Q: What does PBEsol give for CoNi3Ag2 (P2/m, no. 10) (remark: without LO-TO splitting)?
A: The top zone-centre optical mode is 280 cm-1.

Task: estimate the vdW-DF3-opt1 result for NbRu2Al (Fm-3m, no. 225) (remark: without LO-TO splitting).
Answer: top zone-centre optical mode 302 cm-1